Calculated properties

HSE06 gives YGa₂N₃ [No. 63] (same cell size and shape as YSc₂N₃) a calculated Eg^dir of 0.683 eV.

LDA gives InAuS3 [Cc] (+1.5% biaxial strain in the (001) plane) an effective mass of electrons of 0.73 mₑ.